Calculated properties

compound, system, theory, remark, result
elementary step Al(CH3)I* + * → AlI* + CH3* on Mo(110), -, harmonic transition-state theory on rev-vdW-DF2, "this method missed its lab check on barriers; an adsorbate has partly split; a pose with a barely broken bond is lower; no saddle, as the path falls straight to the products", log10 of the forward rate constant in s⁻¹ (200 °C) 0.2; log10 of the forward rate constant in s⁻¹ (300 °C) 2.2; log10 of the forward rate constant in s⁻¹ (400 °C) 3.6
reaction Ru(cymene)(chd)* + O* → Ru(cyclo[C(CH(CH2)(CH3))CHCHC(CH3)CHCH])(chd)* + OH* on Ru(10-15) precovered with 5.9 O per nm², "1.69 nm² cell, chd: 1,3-cyclohexadiene, cymene: p-cymene", harmonic transition-state theory on rev-vdW-DF2, "this method missed its lab check on clean surfaces' barriers; the layer rearranges into a higher form than its reference, and a lower one may exist; an adsorbed state may be short-lived; it may split as it lands; the search may have missed a lower arrangement of the layer; may be too fast, as any rise to the separated fragments isn't counted", "log10 of the forward rate constant in s⁻¹ (200 °C, per site at unit coverages) -0.5; log10 of the forward rate constant in s⁻¹ (300 °C, per site at unit coverages) 1.7; log10 of the forward rate constant in s⁻¹ (400 °C, per site at unit coverages) 3.2"
cleavage of a bond to H in SiHN(C(CH3)(NCH3))(CH3)* forming SiN(C(CH3)(NCH3))(CH3)* and H* on cobalt (0001), -, harmonic transition-state theory on RPBE//rev-vdW-DF2, -, "log10 of the forward rate constant in s⁻¹ (200 °C) 5.4; log10 of the forward rate constant in s⁻¹ (300 °C) 6.7; log10 of the forward rate constant in s⁻¹ (400 °C) 7.6; log10 of the backward rate constant in s⁻¹ (300 °C, per site at unit coverages) 0.7"
reaction HCl* + O* → OH* + Cl* on Al-terminated γ-TiAl(110), -, harmonic transition-state theory on optB88-vdW//rev-vdW-DF2, the same calculation in rev-vdW-DF2 missed its lab check on barriers, "log10 of the forward rate constant in s⁻¹ (200 °C, per site at unit coverages) 10.7; log10 of the forward rate constant in s⁻¹ (300 °C, per site at unit coverages) 10.9; log10 of the forward rate constant in s⁻¹ (400 °C, per site at unit coverages) 11.0"
cyclo[CH(O)CHCHCHCHCH]* decomposition to C6H6* and adsorbed atomic oxygen on the (211) surface of iridium, -, harmonic transition-state theory on RPBE//rev-vdW-DF2, -, "log10 of the forward rate constant in s⁻¹ (200 °C) 1.1; log10 of the forward rate constant in s⁻¹ (300 °C) 3.2; log10 of the forward rate constant in s⁻¹ (400 °C) 4.6; log10 of the backward rate constant in s⁻¹ (300 °C, per site at unit coverages) -7.2"
reaction Rh(C2H4)2(Cp)* → Rh(cyclo[CCHCHCHCH])(C2H4)2* + H* on Rh(211), -, harmonic transition-state theory on r2SCAN+rVV10//rev-vdW-DF2, "the same calculation in rev-vdW-DF2 missed its lab check on barriers; the barrier may be far too high, as the path may not begin at the reactant's lowest pose; only an estimate, as no saddle converged; the slab's lower magnetic state isn't used", "log10 of the forward rate constant in s⁻¹ (200 °C) 10.6; log10 of the forward rate constant in s⁻¹ (300 °C) 11.2; log10 of the forward rate constant in s⁻¹ (400 °C) 11.6; log10 of the backward rate constant in s⁻¹ (300 °C, per site at unit coverages) -4.2; log10 of the reaction probability per collision from the gas (300 °C) 0.0"
dissociation of MoO2Br* into MoOBr* and O* on Si-terminated hexagonal MoSi2(10-11), -, harmonic transition-state theory on rev-vdW-DF2, "this method missed its lab check on barriers; no saddle, as the path falls straight to the products", "log10 of the forward rate constant in s⁻¹ (200 °C) 3.2; log10 of the forward rate constant in s⁻¹ (300 °C) 4.8; log10 of the forward rate constant in s⁻¹ (400 °C) 6.0; log10 of the backward rate constant in s⁻¹ (300 °C, per site at unit coverages) 4.6"
the reaction Al(hfac)Cl* → AlCl* + hfac* on Al-terminated θ-CuAl2(001), hfac: hexafluoroacetylacetonate, harmonic transition-state theory on optB88-vdW//rev-vdW-DF2, the same calculation in rev-vdW-DF2 missed its lab check on barriers; DFT didn't follow the whole path, log10 of the forward rate constant in s⁻¹ (200 °C) 4.2; log10 of the forward rate constant in s⁻¹ (300 °C) 5.8; log10 of the forward rate constant in s⁻¹ (400 °C) 6.9
surface reaction MoNCl3(ads) + H(ads) → MoNCl2(ads) + HCl(ads) on Mo/N-terminated β-Mo2N(001), -, harmonic transition-state theory on rev-vdW-DF2, "this method missed its lab check on barriers; the program warned about an electronic state; only an estimate, as no saddle converged", "log10 of the forward rate constant in s⁻¹ (200 °C, per site at unit coverages) -11.0; log10 of the forward rate constant in s⁻¹ (300 °C, per site at unit coverages) -6.7; log10 of the forward rate constant in s⁻¹ (400 °C, per site at unit coverages) -3.6; log10 of the backward rate constant in s⁻¹ (300 °C, per site at unit coverages) 10.9"
"cleavage of hydrogen from surface-bound CHNH, with CNH and H both staying adsorbed, on NbSi2(10-12) terminated by silicon", -, harmonic transition-state theory on r2SCAN+rVV10//rev-vdW-DF2, the same calculation in rev-vdW-DF2 missed its lab check on barriers, "log10 of the forward rate constant in s⁻¹ (200 °C) 2.3; log10 of the forward rate constant in s⁻¹ (300 °C) 4.2; log10 of the forward rate constant in s⁻¹ (400 °C) 5.6; log10 of the backward rate constant in s⁻¹ (300 °C, per site at unit coverages) 1.6"